Calculations on PdTeSe3 [P-1] with r2SCAN+rVV10 yield a hole mass 7° off the (010) normal of 0.27 m_e, an effective hole mass along a direction tilted 14° from the normal to the a–b plane of 0.87 m_e and a m_h at 12° to [100] of 1.5 m_e.
Calculations on GaZn6Ca12 [Im-3] with r2SCAN yield a V/N of 29.6 A^3/atom.